## ErFe₆Ga₆ (Immm, orthorhombic)
r2SCAN results
total magnetic moment μ_tot excluding 4f electrons: 13.05 μB per formula unit
magnetization excluding 4f moments: 0.83 T
Fermi-level spin polarization in percent (4f moments excluded): 50

## Er₅Mo₂O₁₂ (C2, monoclinic)
r²SCAN+U results
total magnetic moment μ_tot excluding 4f electrons: 0.00 μB per formula unit